DFT results

When ScInN2 (R-3m) (at 8 GPa) is calculated with GW (G0W0@PBE), the theoretical band gap is 3.01 eV.